compound & symmetry & theory & remark & mixing energy relative to CdHg2S3 and MgHg2S3 in the Cmc21 structure [meV atom⁻¹] \\
\hline
MgCdHg4S6 & Cm, monoclinic & SCAN0 & doubtful: it includes the strain energy of another functional's geometry & 0.929 \\